Calculated properties

trigonal CaNi6B4 (P-3m1) | r2SCAN | density of states at the Fermi level: 0.52 per eV per atom